DFT results

At the r2SCAN+rVV10 level, wz-GaN:Zn,Zr with 16.7% Zn and 16.7% Zr as percentages of all cation sites ((0001) film, biaxial strain ε = -2%, one Ga32Zn8Zr8N48 quasirandom cell, lowest-lying unconstrained +P to −P path found, 48 f.u.) shows a saddle-point volume per cation site of 24.05 Å³, a c/a (TS) of 1.693 and a theoretical bandgap (at the transition state) of 1.81 eV. At the r2SCAN-D4/SMD//B3LYP-D4 level, the aqueous cleavage of the Si-C bond of Si(OH)2-CH2 in the ring Si(OH)2CH2(SiH2CH2) (a cluster model of SiC or SiCO) by F⁻ (3 extra explicit H2O, [etchant] = 1 M, associative pathway) (remark: this method missed its lab check) shows a ΔG(separated reactants → reactant complex) at 25 °C of 8.7 kJ/mol, a relative Gibbs energy of TS1 (Si-F formation, 25 °C, separated reactants taken as zero) of 47.2 kJ/mol, a relative Gibbs energy of the intermediate adduct (25 °C, separated reactants taken as zero) of 37.7 kJ/mol, a Gibbs energy of the Si–C cleavage/H-transfer transition state (TS2) at 25 °C measured from the reactants at infinite separation of 63.2 kJ/mol and a Gibbs energy ΔG of the post-reactive complex relative to the reactants at infinite separation (25 °C) of -140.9 kJ/mol. According to HISS, a pair made of an O vacancy defect and an O vacancy defect in monoclinic hafnium oxide (at O sites with 4 Hf neighbors (average 2.20 Å) and 3 Hf neighbors (average 2.08 Å), spin moment 0 μB in the +2 charge state and 1 μB in the +1 charge state, with the +2 charge state in a metastable structure) (remark: the pair isn't bound at some charges; such values missed their lab check) has a relaxation energy in charge state +2, from the equilibrium geometry of charge state +1 of 0.88 eV, a Huang–Rhys factor on the q = +2 potential energy surface, starting from the q = +1 structure of 29, an effective phonon energy ħΩ in charge state +2, along the +2/+1 configuration coordinate of 23 meV, a relaxation energy in charge state +1, from the equilibrium geometry of charge state +2 of 0.87 eV, a Huang–Rhys factor on the q = +1 potential energy surface, starting from the q = +2 structure of 28 and an effective phonon energy ħΩ in charge state +1, along the +2/+1 configuration coordinate of 24 meV. According to DD-PBE0 on HSE06 geometries, a pair made of substitutional Au and substitutional In in silicon-I (charge 0, spin 1, about C3v symmetry, nucleus: Si with 3 Si at 2.34 to 2.36 Å and 1 Au at 2.40 Å, 2.4 Å from the atom with the most spin, mean of 3 alike) (remark: the ground state is unsure) has an atomic spin population (Voronoi partitioning) of 0.220 electrons. At the TASK on r2SCAN geometries level, InAlP2 (P-4m2) with a substitutional Be concentration of 6.8×10²⁰/cm³ (6.25% of Al lattice sites) (long-range-ordered alloy, regularly spaced neutral dopants, constrained to the pristine r2SCAN cell, no SO coupling) (remark: not checked against measurements) shows a number of valence-band holes per acceptor of 1. According to RPBE on r2SCAN geometries, Mn dissolved in NiSi2 (nickel disilicide) [Fm-3m, No. 225] (chemical potentials bounded by the elemental phases or spontaneous vacancy formation, competing compounds not considered) (remark: not checked against measurements) has an equilibrium interstitial diffusion activation energy Q in the Ni-rich limit, measured from its lowest-energy site of 4.16 eV and an equilibrium interstitial diffusion activation energy Q in the Si-rich limit, measured from its lowest-energy site of 4.67 eV. At the PBEsol ΔSCF on r2SCAN+rVV10 geometries level, a surface Al atom (bonded to 3 N, and to N of the adsorbate; 0.1 Å above the adsorbate-free surface's top heavy atom) beside intact adsorbed SiMe3(NHSiMe3) on AlN(10-10) (clean surface) (adsorption density 0.59 nm⁻²) (remark: its lab check passed, but had no case like this; its calibration, in a metal, may not carry over; at best metastable, as a reacted form is lower) shows a BE(Al 2p3/2) relative to E_vac of the surface prior to adsorption (single-line experimental calibration) of 77.89 eV. At the RPBE ΔSCF on r2SCAN+rVV10 geometries level, an I atom (bonded to H, and to Ni of the surface) of intact adsorbed HI on clean (010) face of orthorhombic NiSi (Pnma, shortest axis b) (adsorption density 0.89 nm⁻²) (remark: not checked against measurements; the thin slab distorts; the surface is metastable, as it has a lower form; at best metastable, as a reacted form is lower) shows a ΔBE(I 3d5/2) vs. I bonded to H in HI(g) (adsorbate-free surface work function Φ added) of -2.20 eV. At the dielectric-dependent r2SCAN hybrid on r2SCAN geometries level, Sb-site Si at the 90° Ga-core Shockley partial in GaSb (gallium antimonide) [F-43m, No. 216] (Burgers vector 1/6⟨112⟩, line along ⟨110⟩, glide plane (111), core structure: glide set, with the double-period reconstruction, one defect per 17.3 Å of line) (remark: the same calculation in r2SCAN missed its lab check in Si; only the best place tried, as it's hardly bound or is repelled; includes the potential of a charged line, which depends on the cell; an electronic state is unsure) shows a dislocation binding energy of the defect with charge -1, positive if attractive of -0.22 eV. At the transition-state theory on HSE06-D3(BJ)//r2SCAN+rVV10 with a ωB97M-V cluster correction level, the etch step (*O)3Si(OCH3) + H2O(g) → (*O)3Si(OH) + CH3OH(g) (H2O replacing OCH3) on α-cristobalite SiO2(101) surface with 4.9 OCH3 groups per nm² (simulation box with 1.63 nm² in-plane area) (remark: r2SCAN+rVV10 missed its lab check on barriers) shows a log₁₀ of the barrier-crossing rate (s⁻¹ per free site) from the gas phase at 25 °C and 1 Torr of -18.1, a log₁₀ of the barrier-crossing rate (s⁻¹ per free site) from the gas phase at 250 °C and 1 Torr of -9.6, a log₁₀ of the barrier-crossing rate (s⁻¹ per free site) from the gas phase at 600 °C and 1 Torr of -5.0, a log10 of the rate constant in s⁻¹ for passage from the adsorbed state through the TS at 25 °C of -14.6, a log10 of the rate constant in s⁻¹ for passage from the adsorbed state through the TS at 250 °C of -3.7 and a log10 of the rate constant in s⁻¹ for passage from the adsorbed state through the TS at 600 °C of 2.1. At the harmonic transition-state theory on optB88-vdW//rev-vdW-DF2 level, the reaction Ru(cymene)(tmm)* → Ru(cymene)* + tmm* on Ru(0001) precovered with 5.0 O per nm² (1.59 nm² cell, cymene: p-cymene, tmm: trimethylenemethane) (remark: the same calculation in rev-vdW-DF2 missed its lab check on clean surfaces' barriers; the path may rise further; only an estimate, as no saddle converged; may be too fast, as any rise to the separated fragments isn't counted) shows a 200 °C forward rate constant, log10(k/s⁻¹) of -0.1, a 300 °C forward rate constant, log10(k/s⁻¹) of 2.2 and a 400 °C forward rate constant, log10(k/s⁻¹) of 3.9. At the r2SCAN level, Re (rhenium) [P6_3/mmc, No. 194] ([2-1-10] tensile deformation with full transverse and shear relaxation) (remark: in r2SCAN the structure is unstable, or nearly so, even before it's strained; the structure may change to another form before the highest stress) shows a spacing of the Re-Re neighbours stretched most by the load at 8.1% strain in tension of 2.980 Å, a spacing of the Re-Re neighbours stretched most by the load at 8.8% strain in tension of 2.998 Å, a spacing of the Re-Re neighbours stretched most by the load at 10% strain in tension of 3.032 Å, a spacing of the Re-Re neighbours stretched most by the load at 12.5% strain in tension of 3.101 Å, a spacing of the Re-Re neighbours stretched most by the load at 14.2% strain in tension of 3.147 Å and a spacing of the Re-Re neighbours stretched most by the load at 15% strain in tension of 3.170 Å. According to ωB97M-V//ωB97X-D3(BJ), the gas-phase proton-transfer reaction BCl2I + HI → BClI2 + HCl has a H(products) − H(reactants) at 298 K of 29.2 kJ/mol, a reaction Gibbs energy ΔrG at 100 °C and 1 bar of 29.4 kJ/mol, a reaction Gibbs energy ΔrG at 200 °C and 1 bar of 29.6 kJ/mol, a reaction Gibbs energy ΔrG at 300 °C and 1 bar of 29.7 kJ/mol and a reaction Gibbs energy ΔrG at 400 °C and 1 bar of 29.9 kJ/mol. At the r2SCAN on r2SCAN+rVV10 geometries level, an N atom (bonded to 2 C and Si, and to Al of the surface) of intact adsorbed SiMe3(NMe2) on bare amorphous Al2O3 (coverage 0.90 per nm²) (remark: one small patch, and a learned potential made the glass; at best metastable, as a reacted form is lower) shows a Bader charge on N in the ground state of -1.58 e, a Bader charge on core-ionised N, counting the hole's positive charge of -1.37 e and an increase in the adsorbate's Bader electron population with the core hole (an overestimate of the charge transfer) of 0.10. According to LAK on r2SCAN geometries, a Zn atom (bonded to 4 O; to 5 O without the defect; 3.90 Å from the defect) at interstitial H (charge -1; as a hydroxyl; nearest metals Zn at 2.3 Å, Zn at 2.4 Å, Zn at 2.5 Å, Ga at 2.5 Å and Zn at 2.7 Å) in amorphous Ga-Zn-O with Ga:Zn = 1:5 (remark: such values missed their lab check; a learned potential made the glass; metals trap two of the electrons, and in HSE06 such forms are almost never as stable as charge +1; includes a lasting rearrangement of the glass) has a ⁶⁷Zn C_Q of -18.2 MHz. At the r2SCAN-D4//ωB97X-D3(BJ) level, the vapor-phase conversion of InF3 and GeH4 into InHF2 and GeH3F by exchange of ligands (remark: not checked against measurements) shows an enthalpy of activation at 298 K (singlet pathway, from separated reactants) of 4.3 kJ/mol. At the optB88-vdW on rev-vdW-DF2 geometries level, an ordered monolayer of the carboxylic acid C19H38O2 (R-COOH → RCOO* + ½ H2, R = octadecyl) on bare RuAl(110) (remark: this kind of calculation missed its lab check; r2SCAN+rVV10's magnetism here may be an artefact) shows an energetically most favorable coverage on a per-molecule basis (out of 3.19, 3.99 and 5.32) of 5.32 molecules/nm². At the transition-state theory on r2SCAN+rVV10 level, an isolated Ag atom adsorbed at the B-type ledge of Au(111) (triangular microfacet geometry) (remark: this method missed its lab check on barriers) shows an intralayer hop rate per path on the terrace, 25 °C of 6.3e+10 s⁻¹. At the r2SCAN+rVV10//rev-vdW-DF2 level, the reaction Rh(MeCp)(chd)* + H* → Rh(chd)* + MeCpH* on Rh(100) (MeCpH: 1-methylcyclopentadiene, chd: 1,3-cyclohexadiene) (remark: the same calculation in rev-vdW-DF2 missed its lab check; an adsorbed state has a lower form, perhaps behind a barrier; the path may rise further; only an estimate, as no saddle converged) shows a reaction barrier referenced to the separately adsorbed reactants of 0.22 eV. At the r2SCAN+rVV10 level, a top In atom (originally bonded to 6 F) carrying 2 tfac (the surface has 2 F fewer; tfac = trifluoroacetylacetonate) on InF3(01-12) surface (periodic surface cell, 1.17 nm² in area) (remark: a state may be metastable) shows a Bader partial charge on the indium atom of 2.20 e, a total Bader charge of the ligands of -1.30 e, an outward movement of the In atom of 0.19 Å, a shortest In-surface bond distance, d_min of 2.07 Å and a number of bonds still linking the In atom to the surface of 4. According to optB88-vdW//rev-vdW-DF2, the reaction N2H4* → 2 NH2* on Ir(111) precovered with 1.9 (Cp) per nm² (1.61 nm² cell) (remark: the same calculation in rev-vdW-DF2 missed its lab check on clean surfaces' barriers; the layer rearranges into a lower form than its reference; the layer has a lower arrangement that the search missed) has an Ea,rev (from separately adsorbed products) of 1.28 eV. According to RPBE//r2SCAN+rVV10, the ligand transfer F* + SiHCl(CH3)2 → Cl* + SiHF(CH3)2, which hands Cl to a top Ga atom (originally bonded to 3 N and 3 F) on F-covered GaN(0001) having three F atoms for each four uppermost Ga (periodic surface cell, 1.40 nm² in area) (remark: not checked against measurements; other bonds change too; the polar slab has an unscreened field) has a ΔE_rxn from the most strongly bound state found to the separated products of 0.50 eV. At the r2SCAN + T-matrix and Boltzmann transport level, interstitial Cu in rutile SnO2 [P42/mnm] (charge +2, 1 unpaired electron, no free-carrier scattering, 1e20 defects/cm³, averaged over directions) (remark: this method missed its lab check on dopants that give free carriers; the defect's scattering is probably a little low; leaves out scattering by the defect's spin or reorientation) shows a relative reduction in κph (300 K) of 37 % and an additional thermal resistivity at 300 K of 12 m K/kW. At the HSE06 ΔSCF on r2SCAN geometries level, a substitutional Zr impurity at the La site in hexagonal lanthanum oxide (charge -1, atom: Zr with 5 O at 2.07 to 2.24 Å, part of the defect) (remark: such values missed their lab check, which had only other elements) shows a Zr 3d core-level shift with respect to Zr_La in the +1 charge state of -2.19 eV. At the r2SCAN level, tetragonal (P42/nmc) HfO2 with La on 12.5% of the cation sites and compensating vacancies on 3.12% of the O sites, with the dopants filling adjacent cation planes in turn, normal to the polar phase's c axis (stress-free, Hf28La4O62 cell) (remark: the same calculation in r2SCAN+rVV10 missed its lab check; the polar phase is strongly distorted; the tetragonal cell is distorted, and is tetragonal only on average) shows a ΔE vs. Pca2_1 of -25.8 meV per formula unit. According to rev-vdW-DF2, IrCl3 on IrSi(011) (axes b < a < c), Si termination, precovered with 8.3 I per nm² (slab area 1.57 × 10⁻¹⁴ cm² per cell) (remark: the layer rearranges into a higher form than its reference, and a lower one may exist; it may split as it lands) has a sum of net atomic Bader charges over the adsorbate of -1.65 e, an adsorption-induced work function shift Δφ of 0.29 eV and a highest unscaled harmonic adsorbate frequency ω_max of 317 1/cm. At the HSE06 on r2SCAN geometries level, Si3Ge (P-4m2) with a substitutional Mg concentration of 7.5×10²⁰/cm³ (6.25% of Ge lattice sites) (long-range-ordered alloy, regularly spaced neutral dopants, constrained to the pristine r2SCAN cell, no SO coupling) (remark: not checked against measurements; its carriers are neither clearly free nor bound) shows a shift of the conduction band minimum on doping, referenced to the host atomic cores of 0.101 eV, an unfolded spectral weight of the conduction band minimum of 90 % and a Mg contribution to the conduction band minimum of 1.2 %. At the r2SCAN ΔSCF on r2SCAN+rVV10 geometries level, a C atom (bonded to 3 H and N; one of 2 alike) of intact adsorbed HNMe2 on pristine tungsten (110) substrate (adsorption density 0.88 nm⁻²) (remark: not checked against measurements) shows a core-level C 1s binding-energy shift (relative to C bonded to 3 H and N in gaseous HNMe2, after adding the adsorbate-free surface's work function) of -0.73 eV, an initial-state part of the C 1s shift (relative to C bonded to 3 H and N in gaseous HNMe2, after adding the adsorbate-free surface's work function) of 1.82 eV and a final-state (screening) part of the C 1s shift (relative to C bonded to 3 H and N in gaseous HNMe2, after adding the adsorbate-free surface's work function) of -2.55 eV. According to HSE06, H interstitial near the amorphous ZrO2/amorphous Al2O3 interface (z = 1.4 Å into a-Al2O3 (z = 0 at interface 2), nearest bonded atoms 1 O at q = +1 and 1 Zr at q = -1) (remark: one site in one model; includes a wider rearrangement of the stack; its depth differs with its charge; this method missed its lab check; includes rebonding) has a configuration coordinate displacement ΔQ for the +1/-1 transition of 16.5 amu^½ Å. According to HSE06+rVV10 on r2SCAN+rVV10 geometries, single Sr atom on suspended h-BN monolayer with a tetravacancy centred on one N whose 6 edge atoms are each terminated by one H (adsorption configuration, supercell of 74 atoms excluding the adatom) has an E_HOMO vs. vacuum level on the side with the atom of -3.52 eV and an absolute LUMO level on the vacuum scale, atom side of -1.67 eV. According to harmonic transition-state theory on rev-vdW-DF2, Si2Cl6* dissociation to 2 SiCl3* on the Si termination of CoSi2(111), precovered with 16.1 Si per nm² (slab area 1.12 × 10⁻¹⁴ cm² per cell) (remark: this method missed its lab check on clean surfaces' barriers; a lower path, on which other bonds change too, may exist; only an estimate, as no saddle converged; may be too fast, as any rise to the separated fragments isn't counted) has a 200 °C forward rate constant, log10(k/s⁻¹) of -1.4, a 300 °C forward rate constant, log10(k/s⁻¹) of 1.1, a 400 °C forward rate constant, log10(k/s⁻¹) of 2.9 and a reactive sticking coefficient at 300 °C (log10) of -12.2. At the rev-vdW-DF2 level, SiH3CH3 on silicon-terminated tetragonal MoSi2(112) with a pre-existing (CH3)3CN coverage of 2.4 per nm² (slab area 1.65 × 10⁻¹⁴ cm² per cell) shows an intramolecular C–H bond length of the adsorbed species of 1.10 Å, an intramolecular C–Si bond length of the adsorbed species of 1.88 Å and a longest Si–H bond in the adsorbed species of 1.50 Å.